Computed values

Sc2S3 (Fddd, #70) was studied in r2SCAN, where its bulk modulus equals 62 GPa.